* trigonal Cs2K4SeS2 in P-3m1, (0001) face: DD-RSH-CAM, as a correction to r2SCAN E_vac − E_VBM (DD-RSH-CAM) 3.76 eV, electron affinity χ calculated with DD-RSH-CAM -0.64 eV
* tetragonal LuBiO4 in P4/nbm, (111) face: DD-RSH-CAM, as a correction to r2SCAN+rVV10 (remark: a learned potential puts a cut that couldn't be used 0.12 J/m² lower) E_vac − E_VBM (DD-RSH-CAM) 8.72 eV, electron affinity χ calculated with DD-RSH-CAM 5.48 eV
* rhombohedral Ba3V2O8 in R-3m, (0001) face: DD-RSH-CAM, as a correction to r2SCAN E_vac − E_VBM (DD-RSH-CAM) 6.45 eV, electron affinity χ calculated with DD-RSH-CAM -0.77 eV
* Cs7SbTe2 in P21/m, (001) surface: DD-RSH-CAM, as a correction to r2SCAN+rVV10 E_vac − E_VBM (DD-RSH-CAM) 1.98 eV, electron affinity χ calculated with DD-RSH-CAM 0.30 eV
* W3O8(SO4) in P21/c, (100) surface: DD-RSH-CAM, as a correction to r2SCAN+rVV10 E_vac − E_VBM (DD-RSH-CAM) 11.58 eV, electron affinity χ calculated with DD-RSH-CAM 8.07 eV